First-principles data

Ti2FeSn3 (Cmmm, #65) by DFT (PBEsol) (remark: not the ground state) → net magnetization 0.17 Bohr magnetons per atom
WV2S2Se4 (Cm) by r2SCAN+D3(BJ) → net magnetization 0.19 Bohr magnetons per atom
LaEuPo2 (P4/mmm, #123) by PBEsol+SOC → net magnetization 1.75 Bohr magnetons per atom
Fe7Pt (Im-3m), on the lattice of Fe7Ni by r2SCAN meta-GGA → net magnetization 2.42 Bohr magnetons per atom